At the r2SCAN meta-GGA level, K4GeO3(NH2)2 [P21/c] shows a shear modulus μ of 12 GPa and a modulus of elasticity of 32 GPa.